DFT results

amorphous HfO2 with 6.7 OH per nm², reaction [C6H6O3P]* + HfCl4 → Cl* + [C6H6O3P]HfCl3* at a full inhibitor layer of phenylphosphonic acid (bound by PhPO3H2 + OH* → PC6H5O3* + H* + H2O; 3.3 per nm²), 1.19 nm² cell, gas at 10 Pa by transition-state theory on HSE06-D3(BJ)//r2SCAN+rVV10 (remark: not checked against measurements; from a constrained structure, not a true saddle; in the adsorbed product the ligand only bridges to the surface; one patch of a glass that a learned potential made; the top may be a constrained point on the way into the layer; the top of the way in, as none of the reaction's own was located; with estimated vibrations) → log10 of the backward rate constant (s⁻¹) at 250 °C 5.2